Computed values

Compound & Space group & Theory & Remark & Result & experiment \\
\hline
PtHf12Sn3O32 & C2, No. 5 & r²SCAN & - & formation energy -3.2 eV atom⁻¹ & - \\
ordered Mg0.5Cd0.5Se & Pmn2_1, No. 31 & r²SCAN+rVV10 & - & formation energy -1.1 eV atom⁻¹ & - \\
NdFe12B6 & R-3m, No. 166 & r²SCAN & 4f moments left out & largest atomic magnetic moment 2.59 μ_B; net magnetization 1.49 T; absolute spin polarisation at the Fermi level 30 %; magnetic energy difference ΔE = E_other − EFM (lowest-energy other order) 100 meV per magnetic atom & saturation magnetisation 1.01 T (SrNi12B6 type, metastable, 4.2 K) \\
Li2Ni12P7 & P-6, No. 174 & r²SCAN & - & magnetic moment 0.0 μB/atom & - \\